Simulation summary

* a-SiO2 with an OH site density of 4.1 sites/nm², reaction [C2H3O2]* + Hf(NEtMe)4 → NEtMe* + [C2H3O2]Hf(NEtMe)3 (Hf(NEtMe)4 = tetrakis(ethylmethylamido)hafnium) at a full inhibitor layer of acetic acid (bound by AcOH + OH* → C2H3O2* + H2O; 3.4 per nm²), in-plane cell area 1.45 nm²: rev-vdW-DF2//r2SCAN+rVV10 (remark: not checked against measurements; an unconfirmed saddle; one patch of a glass that a learned potential made; the slab has a lower form) apparent barrier (transition state vs. separated reactants) -0.07 eV, ETS − EIS, with the adsorbed state as initial state (IS) 0.79 eV